At the ωB97M-V//r2SCAN+rVV10 level, the reaction Ge-H* + HfCl4 → Ge-HfCl3* + HCl (ligand exchange on a hydrogen-ended surface) on Ge(100)-2×1 with both atoms of every dimer capped by a single H (periodic surface cell, 1.28 nm²) (remark: not checked against measurements) shows an adsorption energy before reaction (negative if bound) of -0.67 eV, a reaction energy (from the separated reactants to the separated products) of 1.12 eV, a reaction energy (from the separated reactants to the adsorbed products, before desorption) of 0.72 eV and a desorption energy of the gaseous product of 0.40 eV.
At the RPBE//r2SCAN+rVV10 level, the etch step (*N)2(*NH)SiCl + HCl(g) → (*N)2SiCl2···*NH2 (HCl adding across the Si-N back bond (to *NH)) on β-Si₃N₄(0001) with Cl and NH coverages of 6.0 and 6.0 nm⁻² (supercell cross-section 1.50 nm²) (remark: not checked against measurements) shows an adsorption energy before reaction (negative if bound) of 0.04 eV and a reaction energy (from the separated reactants to the product) of 2.46 eV.
According to HSE06-D3(BJ)//r2SCAN+rVV10, the ligand transfer F* + Si(CH3)3(NMe2) → NMe2* + SiF(CH3)3, which hands NMe2 to a top Hf atom (originally bonded to 5 F and 1 O) on am-HfO₂ with 6.7 F per nm² of surface (1.19 nm^2 surface supercell) (remark: not checked against measurements; one patch of a glass that a learned potential made; the surface is metastable, as it has a lower form) has an adsorption energy before reaction (negative if bound) of -1.15 eV, a reaction energy (from the separated reactants to the adsorbed products, before desorption) of -0.50 eV and a reaction energy (from the separated reactants to the separated products, in the surface's lowest form found) of -0.37 eV.
According to HSE06-D3(BJ)//r2SCAN+rVV10 with a CCSD(T) cluster correction, the etch step (*O)SiF3 + COF2(g) → *OCOF + SiF4(g) (COF2 breaking the last Si-O back bond; once the site has reacted with 2 HF) on amorphous SiO₂ with a surface OH concentration of 4.1 × 10¹⁴ cm⁻² (at the silicon atom originally bound to fluorine at 1.56, 1.57 and 1.57 Å and to oxygen at 1.60 Å, with the 1.60 Å bond being cleaved, 1.45 nm² slab model) (remark: not checked against measurements; one patch of a glass that a learned potential made; one site of one small amorphous model; the surface is metastable, as it has a lower form) has an adsorption energy before reaction (negative if bound) of -0.40 eV, a reaction energy (from the separated reactants to the separated products) of -0.18 eV and a reaction energy (from the separated reactants to the adsorbed products, before desorption) of -0.46 eV.
According to r2SCAN+rVV10, the etch step (*Si)2(*SiF)Si• + Cl2(g) → (*Si)2(*SiF)SiCl + Cl(g) (the dangling bond taking Cl from Cl2) on mono-F-terminated Si(100)-(2×1) (one F bonded to each dimer atom) (1.18 nm^2 surface supercell) (remark: not checked against measurements; without the halogen atom's spin-orbit coupling) has an adsorption energy before reaction (negative if bound) of -0.30 eV.
According to rev-vdW-DF2//r2SCAN+rVV10, the reaction OH* + EtSH → SEt* + H2O (surface group's replacement) on hydroxylated bixbyite In2O3(111), with 3.4 bridging OH per nm² (1.78 nm² cell) (remark: not checked against measurements) has an adsorption energy before reaction (negative if bound) of -0.72 eV, a reaction energy (from the separated reactants to the separated products) of -0.65 eV, a reaction energy (from the separated reactants to the adsorbed products, before desorption) of -1.38 eV and a desorption energy of the gaseous product of 0.74 eV.
At the rev-vdW-DF2//r2SCAN+rVV10 level, the reaction SiH4(g) → SiH3* + H* (dissociative adsorption; SiH3 goes to the Ge atom and H to the Si atom) at the two atoms of one dimer (bare Si and bare Ge) on otherwise hydrogen-terminated Si(001) 2x1 surface (periodic surface cell, 2.36 nm²) (remark: not checked against measurements) shows an adsorption energy before reaction (negative if bound) of -0.32 eV and a reaction energy (from the separated reactants to the product) of -1.85 eV.
At the rev-vdW-DF2//r2SCAN+rVV10 level, the reaction O-H* + Si(OEt)4 → O-Si(OEt)3* + EtOH (first ligand exchange) on a-InGaZnO₄ surface, OH coverage 6.9 nm⁻² (periodic surface cell, 1.16 nm²) (remark: not checked against measurements; a more strongly bound state lies off this path; one patch of a glass that a learned potential made) shows an adsorption energy before reaction (negative if bound) of -1.12 eV.